DFT results

When Zr2Ni9Zn (P4/mmm) is calculated with DFT (r2SCAN), the ⟨q_Bader⟩(Zr) is 1.57 e, the ⟨q_Bader⟩(Ni) is -0.38 e and the ⟨q_Bader⟩(Zn) is 0.31 e.